DFT results

formula  method  Hirshfeld atomic charge on iridium in reactant 1 [e]  N–O bond length (reacting bond, second reactant) [Å]  BO_Mayer(N–O) of the reacting bond in reactant 2  N Hirshfeld charge (reaction site, second reactant) [e]
gas-phase oxygen transfer Ir(EtCp)(CO) + N2O → IrO(EtCp)(CO) + N2  ωB97X-D3(BJ)  0.02  1.18  1.74  0.22